Calculated properties

We ran HSE06 on r2SCAN geometries on an In atom (bonded to 5 O at 2.03 to 2.17 Å) in amorphous In-Ga oxide (In:Ga = 2:1) (defect-free, quenched sample 7) (remark: such values missed their lab check, which had only other elements; a learned potential made the glass) and found that its quadrupole coupling C_Q of ¹¹⁵In is -240 MHz. We ran r²SCAN on an In atom (bonded to 5 O; 3.22 Å from the defect) at an O vacancy holding one H (charge +1; as H on metal; the missing O was bonded to 2 In and 1 Zn; nearest metals Zn at 1.9 Å, In at 2.2 Å, In at 2.6 Å, Zn at 2.7 Å and In at 3.3 Å) in amorphous In-Zn oxide (In:Zn = 5:1) (remark: such values missed their lab check, which had only other elements; a learned potential made the glass; includes a lasting rearrangement of the glass) and found that its quadrupole coupling C_Q of ¹¹⁵In is -110 MHz and its field-gradient asymmetry η is 0.69. We ran r²SCAN on an In atom (bonded to 5 O; 3.84 Å from the defect) at an O vacancy (charge +2; the missing O was bonded to 1 In and 2 Ga; nearest metals Ga at 2.1 Å, Ga at 2.2 Å, In at 2.9 Å, In at 3.3 Å and Ga at 3.4 Å) in amorphous oxide of In and Ga in the atomic ratio 1:2 (remark: such values missed their lab check, which had only other elements; a learned potential made the glass) and found that its quadrupole coupling C_Q of ¹¹⁵In is 258 MHz and its field-gradient asymmetry η is 0.10. We ran HSE06 on r2SCAN geometries on an In atom (bonded to 5 O; 2.61 Å from the defect) at interstitial H (charge -1; as a hydroxyl; nearest metals In at 2.6 Å, In at 2.6 Å, In at 2.7 Å, In at 2.8 Å and In at 3.1 Å) in amorphous In-Ga-Zn oxide (In:Ga:Zn = 10:1:1) (remark: such values missed their lab check, which had only other elements; a learned potential made the glass; it may ionize in a larger cell; metals trap two of the electrons, and in HSE06 such forms are almost never as stable as charge +1) and found that its quadrupole coupling C_Q of ¹¹⁵In is -206 MHz.